[r2SCAN+rVV10] Ir(111) + 1.3 Cl/nm² (adsorbed on the bare surface), lateral cell area of 0.76 nm² (remark: from a provisional projection): mean Cl-Ir ICOHP (added Cl bonded to 3 Ir, in an fcc hollow) = -1.79 eV, mean Cl-Ir bond order ICOBI (added Cl bonded to 3 Ir, in an fcc hollow) = 0.26